DFT results

DD-PBE0 on HSE06 geometries run on monoclinic ZrO2 [P21/c], Ti on Zr's site, charge -2, spin 1, about C1 symmetry, nucleus: Zr with 7 O at 1.98 to 2.32 Å, 3.93 Å from the atom with the most spin finished: atomic spin population (Voronoi partitioning) = 0.020 electrons
HISS run on β-Ga₂O₃ [C2/m], Cu_Ga center, gallium site having 6 oxygen neighbours, mean distance 2.00 Å, excess of spin-up over spin-down worth 3 μB at charge +1 and 2 μB at charge 0 (remark: this method missed its lab check) finished: (0/+) CTL above the VBM = 0.79 eV, donor ionization energy (0/+) = 4.60 eV
ωB97M-V//r2SCAN+rVV10 run on VCl₄ adsorbate on the (101) surface of α-cristobalite SiO₂ with a single silanol coverage of 4.9 per nm², molecular adsorption, coverage 0.61 nm⁻² (remark: the same calculation in r2SCAN+rVV10 missed its lab check) finished: binding energy to the surface (negative if bound) = -0.66 eV
r2SCAN run on amorphous InGaZnO4 (cooled at 3 K/ps), O atom (of a hydroxyl; neighbours Zn at 2.02 Å (which has 4 O), In at 2.17 Å (5 O), In at 2.32 Å (5 O); H at 0.990 Å; 0.99 Å from the defect) at interstitial H (charge -1; as a hydroxyl; nearest metals In at 2.5 Å, Zn at 2.6 Å, In at 2.6 Å, Ga at 2.8 Å and Zn at 2.8 Å) (remark: such values missed their lab check; a learned potential made the glass; it may ionize in a larger cell; metals trap two of the electrons, and in HSE06 such forms are almost never as stable as charge +1) finished: C_Q (e²qQ/h) of ¹⁷O = -4.68 MHz, asymmetry parameter of the nuclear quadrupole interaction = 0.27
RPBE-D3//r2SCAN+rVV10 run on SiMe3(NMe2) adsorbed on Si(110), with one H on each top Si atom, molecular adsorption, coverage 0.80 nm⁻² (remark: not checked against measurements) finished: binding energy to the surface (negative if bound) = -0.43 eV
scalar-relativistic r2SCAN run on isolated neutral Fe–Hf atom pair, lowest electronic state obtained, classical binary collision, repulsive part of the potential only, hafnium on iron at rest, incident energy in the lab frame (remark: not checked against measurements) finished: nuclear stopping power per unit atomic number density at 420 eV = 574 eV Å², nuclear stopping power per unit atomic number density at 1259 eV = 1160 eV Å², nuclear stopping power per unit atomic number density at 4196 eV = 2290 eV Å², nuclear stopping power per unit atomic number density at 12589 eV = 3820 eV Å²
PBEsol ΔSCF on r2SCAN+rVV10 geometries run on OH-terminated amorphous Al₂O₃ (7.2 OH nm⁻²), Cl atom (in C2H6ClSi; bonded to Si) of reacted SiMe2Cl2 (split into C2H6ClSi (on O) and Cl (with no bond to the surface)), surface concentration Γ = 0.90 nm⁻² (remark: its lab check passed, but had no case like this; one small patch, and a learned potential made the glass; the surface is metastable, as it has a lower form; other products may be lower) finished: Cl 2p3/2 binding energy (referenced to the vacuum level of the adsorbate-free surface, calibrated to one measured line) = 204.88 eV
RPBE//rev-vdW-DF2 run on RhF* → Rh* + F* on N-precovered Rh(111) (6.0 N/nm²), supercell area of 1.01 nm² (remark: the layer has a lower arrangement that the search missed) finished: forward barrier E_a,fwd, referenced to the adsorbed reactant = 1.01 eV, activation energy of the reverse reaction from the separately adsorbed products = 0.44 eV, difference in gas-referenced transition-state energy between the covered and clean surfaces (covered − clean) = 0.22 eV
LAK on r2SCAN geometries run on amorphous In-Ga-Zn-O (In:Ga:Zn = 2:1:2), O atom (bonded to 2 In, 1 Ga and 1 Zn at 1.90 to 2.40 Å), defect-free, melt-quenched sample 3 (remark: such values missed their lab check; a learned potential made the glass) finished: C_Q (e²qQ/h) of ¹⁷O = 1.11 MHz
r2SCAN run on TiN [Fm3̄m], (001)[110] shear loading, all other σ_ij = 0 finished: normal strain ε_n across the shear plane at γ = 21% = 2.0 %, normal strain ε_n across the shear plane at γ = 24.5% = 3.1 %, normal strain ε_n across the shear plane at γ = 28% = 4.6 %, normal strain ε_n across the shear plane at γ = 31.5% = 6.5 %
rev-vdW-DF2 run on SiH₃SiH₂ on Br/Mo(110) at an Br precoverage of 6.2 atoms/nm², supercell area of 1.12 nm² (remark: this method missed its lab check on clean surfaces; an adsorbed state may be short-lived) finished: formation energy referenced to gas-phase SiH₄ and H₂ = -1.28 eV, change in adsorption energy relative to the clean surface (positive = weaker binding) = 0.96 eV
harmonic transition-state theory on optB88-vdW//rev-vdW-DF2 run on reaction Mo(N(CH3)2)4* → Mo(CH3NCH2)(N(CH3)2)3* + H* on Si-terminated tetragonal MoSi2(112) (remark: the same calculation in rev-vdW-DF2 missed its lab check on barriers) finished: log₁₀ of the forward rate constant k_f (s⁻¹) at 200 °C = 0.8, log₁₀ of the forward rate constant k_f (s⁻¹) at 300 °C = 2.9, log₁₀ of the forward rate constant k_f (s⁻¹) at 400 °C = 4.4, log10(k_rev/s⁻¹) at 300 °C, per site at unit coverages = -9.5, log10 of the fraction of gas-phase collisions with the surface that lead to reaction at 300 °C = -1.4
r2SCAN run on β-Si₃N₄, Zn_Si center, total spin moment of 2 μB in the 0 charge state and 1 μB in the -1 charge state (remark: such values missed their lab check) finished: energy of the effective phonon mode at charge 0, 1D configuration coordinate for the 0/-1 transition = 54 meV, Franck–Condon energy E_FC in final charge state -1, from the ground-state geometry of initial charge state 0 = 0.32 eV, Huang–Rhys factor on the q = -1 potential energy surface, starting from the q = 0 structure = 3.2, energy of the effective phonon mode at charge -1, 1D configuration coordinate for the 0/-1 transition = 70 meV, emission bandwidth at 0 K for electron capture by a center of charge 0 = 0.45 eV
optB88-vdW//rev-vdW-DF2 run on reaction CH₃OH* + Cl* → CH₃O* + HCl* on the W(110) surface (remark: the same calculation in rev-vdW-DF2 missed its lab check) finished: reaction barrier referenced to the separately adsorbed reactants = 1.31 eV
scalar-relativistic MP2 run on isolated neutral Na–Br atom pair, ΔE = E_pair − ΣE_atom, lowest electronic state identified (remark: not checked against measurements) finished: pair potential V(r) at r = 0.5 Å = 794.3 eV, pair potential V(r) at r = 0.6 Å = 465.8 eV, pair potential V(r) at r = 0.7 Å = 273.1 eV, pair potential V(r) at r = 0.8 Å = 162.5 eV, pair potential V(r) at r = 0.9 Å = 100.5 eV, pair potential V(r) at r = 1 Å = 64.91 eV
transition-state theory on optB88-vdW//r2SCAN+rVV10 run on Ru(0001) (clean surface), reaction Hf(NO3)4 → HfN4O12* (with its ring open) at a full inhibitor layer of butanethiol (bound by BuSH → C4H9S* + ½ H2; 5.7 per nm²), 10 Pa gas pressure, 1.57 nm² cell (remark: not checked against measurements; a product has no bond to the surface, and might desorb; an unconfirmed saddle; the inhibitors move aside, over an unknown barrier; with estimated vibrations) finished: base-10 logarithm of the reverse rate coefficient in s⁻¹ at 250 °C = -15.2